DFT results

bare amorphous HfO2, reaction Hf(NMe2)4 → Hf(NMe2)3* + NMe2* (dissociative adsorption), 1.19 nm² cell; rev-vdW-DF2//r2SCAN+rVV10 (remark: not checked against measurements; one patch of a glass that a learned potential made); ΔE from reactants at infinite separation to product: -2.65 eV; reaction energy (from the separated reactants to the product, at the best site found): -3.88 eV
amorphous Si3N4 surface with 4.3 NH2 nm⁻² and 4.3 NH nm⁻², reaction [CHO2]* + Mo(CO)6 → [CHO2]Mo(CO)5* + CO at a full inhibitor layer of HCOOH (bound by HCOOH + NH2* → CHO2* + NH3; 4.3 per nm²), supercell area 1.16 nm², p_gas = 10 Pa; transition-state theory on HSE06-D3(BJ)//r2SCAN+rVV10 (remark: not checked against measurements; an unconfirmed saddle; its edge-sharing tetrahedra may be unusually reactive; one patch of a glass that a learned potential made; the slab has a lower form; with estimated vibrations); Arrhenius activation energy of the reaction from the adsorbed state at 250 °C: 1.44 eV; log10 of the forward rate constant from the adsorbed state (s⁻¹) at 250 °C: -0.9; base-10 logarithm of the reverse rate coefficient in s⁻¹ at 250 °C: 7.1; log10 of the reactive sticking coefficient at 250 °C: -12.3
Al-doped Σ3 (111)[1-10] coherent twin grain boundary of fcc Rh, on Rh sites, solute coverage 3.2 atoms/nm²; DFT-r2SCAN; shortest Al–Rh interatomic distance: 2.66 Å; q_Bader(Al solute): 2.11 e; solute-induced expansion normal to the boundary (relative to the clean boundary): 0.00 Å
(CH3)3CNH2 on the (321) surface of molybdenum; rev-vdW-DF2 (remark: this method missed its lab check); E_ad (negative = bound): -1.56 eV; formation energy (gas-phase references: CH4, NH3, H2): 1.04 eV
P21/c monoclinic phase of ZrO2 with Mn dopants at 3.12% of cation sites and charge-neutralizing O vacancies at 1.56% of sites, cell and ions relaxed to zero stress, single Zr31MnO63 SQS cell; DFT-PBEsol (remark: not checked against measurements); one third of the trace of the optical dielectric tensor: 5.31
Ti at a (20-21)[1-210] STGB in hcp Ru, on Ru sites, solute coverage 4.18 atoms/nm²; DFT-r2SCAN; shortest Ti–Ru interatomic distance: 2.67 Å; shortest Ti-Ti contact: 2.70 Å; q_Bader(Ti solute): 1.31 e; solute-induced expansion normal to the boundary (relative to the clean boundary): 0.06 Å
amorphous TiO2 with 4.1 OH per nm², reaction O-H* + Hf(NMe2)4 → O-Hf(NMe2)3* + HNMe2 (Hf(NMe2)4 = tetrakis(dimethylamido)hafnium) at a full inhibitor layer of pyridine (bound by pyridine + H* → C5H6N*; 1.4 per nm²), less one molecule per cell,, 1.46 nm² cell, gas at 10 Pa; transition-state theory on rev-vdW-DF2//r2SCAN+rVV10 (remark: not checked against measurements; from a constrained structure, not a true saddle; one patch of a glass that a learned potential made; with estimated vibrations); common logarithm of the net per-site reaction rate in s⁻¹ at 150 °C, competition from other reactions ignored: 4.1; common logarithm of the net per-site reaction rate in s⁻¹ at 250 °C, competition from other reactions ignored: 4.1; common logarithm of the net per-site reaction rate in s⁻¹ at 350 °C, competition from other reactions ignored: 4.0
single gas-phase pair of neutral Fe and Bi atoms, lowest-energy state found, separate α and β spatial orbitals; scalar-relativistic r2SCAN; S² expectation value at an internuclear distance of 2.4 Å: 8.87
5-layer stack of WS2 in AbA BcB CaC BcB AbA stacking, stacking written from the bottom layer up, anion sites capitalized; optB86b-vdW (remark: not checked against measurements); avg. ESP at layer 2 atoms minus avg. ESP at layer 1 atoms (bottom-up numbering): -49.5 mV; avg. ESP at layer 3 atoms minus avg. ESP at layer 2 atoms (bottom-up numbering): -56.6 mV; avg. ESP at layer 4 atoms minus avg. ESP at layer 3 atoms (bottom-up numbering): 56.6 mV; avg. ESP at layer 5 atoms minus avg. ESP at layer 4 atoms (bottom-up numbering): 49.5 mV
amorphous In-Ga-Zn-O (In:Ga:Zn = 1:4:1), Ga atom (neighbours O at 1.83, 1.88 and 1.95 Å; H at 1.57 and 1.98 Å; nearest metal Zn at 3.02 Å; 1.57 Å from the defect) at an O vacancy holding two H (charge 0; as two H on metals; the missing O was bonded to 3 Ga; nearest metals Ga at 1.8 Å, Ga at 2.0 Å, Ga at 2.4 Å, Ga at 2.8 Å and Zn at 3.2 Å); LAK on r2SCAN geometries (remark: such values missed their lab check; a learned potential made the glass); ⁷¹Ga QCC (C_Q): -19.6 MHz; EFG asymmetry parameter η: 0.80
reaction Al(CH3)3F* + IrF5* → Al(CH3)2F* + Ir(CH3)F5* on the Al/Ir-terminated IrAl(110) surface; optB88-vdW//rev-vdW-DF2 (remark: the same calculation in rev-vdW-DF2 missed its lab check; probably too high; only an estimate, as no saddle converged); activation barrier with respect to the separately adsorbed reactants: 1.75 eV
wurtzite AlN with Ga on 12.5% of the cation sites and Lu on 12.5% of the cation sites, stress-free, one quasi-random Al36Ga6Lu6N48 cell; DFT (LDA); ε_⊥(0) relative to c at fixed strain: 8.95; ε_∥(0) for E ∥ c at fixed strain: 10.66